We ran PET-OMat-S (machine-learned potential) on the (001) surface of CoFe (P2/c) (5.7 Å film) and found that its surface energy per unit area is 2.57 J/m2. When YNi2Ge2(100) surface (I4/mmm, #139) (d_slab = 8.1 Å) is calculated with DFT-PBE, the mean nearest-neighbor separation is 2.457 angstrom, the slab thickness d between the centres of the outermost atoms is 6.672 angstrom and the shortest interatomic contact is 2.322 angstrom. When β-Ge3N4 (P63/m) is calculated with DFT-HSE06, the calculated smallest direct gap is 3.228 eV. We ran DFT-PBE on Se substituting for P (site 5 of 6) in a sheet of GeSiP2 (5.56% Se) and found that its geometric thickness (center to center of the outermost atoms) is 4.867 angstrom, its mean distance between the dopant and its 3 nearest neighbours is 2.487 angstrom and its change in the in-plane area per atom is 0.929 %.